Simulation summary

r2SCAN meta-GGA gives an O vacancy with added NH near the interface of amorphous HfO2 on amorphous In2O3 (1.3 Å into the amorphous In2O3 from interface 1) (remark: one site in one model; one charge is only metastable; the glass itself may hold the carrier; the passivant doesn't stay bonded at the defect; the defect moves or rebonds away from this site; an unsure charge correction; its depth differs with its charge; the same calculation in HSE06 missed its lab check) a thermodynamic charge-state transition energy (+5/0) measured from the valence band top of amorphous In2O3 of 1.23 eV.